DD-r2SCAN run on monoclinic HfO2 (P21/c), Re on Hf's site, net spin 1 μB at charge +2 and 2 μB at charge +1 (remark: the host also self-traps holes; such values missed their lab check) finished: emission width at 0 K (hole capture at charge +1) = 0.51 eV